DFT results

Formula	Space group	Functional	Result	lab value
MnRhPd	P4/nmm, tetragonal	r2SCAN meta-GGA	D_calc 10.28 g cm⁻³; cohesive energy of the solid 4.58 eV atom⁻¹; D(E_F) 0.873 per eV per atom	-
Mn2GeO5	C2/c, monoclinic	r2SCAN+U+rVV10	D_calc 5.46 g cm⁻³; ΔE vs. competing phases 60 meV/atom	-
rutile MnF2	-	DFT (PBE)	D_calc 3.81 g cm⁻³; ΔE vs. competing phases -105 meV/atom; cohesive energy of the solid 4.41 eV atom⁻¹	density = 3.925 g/cm³ (rutile, X-ray lattice constants), cohesive energy = 4.44 eV per atom (heats of formation)
Tl2ZnBr4	P42/mcm	r2SCAN+rVV10	D_calc 6.09 g cm⁻³; cohesive energy of the solid 2.73 eV atom⁻¹	-
CsNaCdO2	Pnma	r2SCAN meta-GGA	D_calc 5.43 g cm⁻³; ΔE vs. competing phases 21 meV/atom; cohesive energy of the solid 2.98 eV atom⁻¹	-
LiGdW2O8	I-4, tetragonal	r2SCAN meta-GGA	D_calc 7.32 g cm⁻³; ΔE vs. competing phases 16 meV/atom; cohesive energy of the solid 6.39 eV atom⁻¹	-
La3Y4Th4	I4/mmm	r2SCAN meta-GGA	D_calc 7.59 g cm⁻³; ΔE vs. competing phases 42 meV/atom; cohesive energy of the solid 4.69 eV atom⁻¹; D(E_F) 1.47 per eV per atom	-
CoSeS	P213, cubic	DFT (PBE)	D_calc 6.18 g cm⁻³; ΔE vs. competing phases 41 meV/atom; cohesive energy of the solid 3.87 eV atom⁻¹; D(E_F) 0.35 per eV per atom	-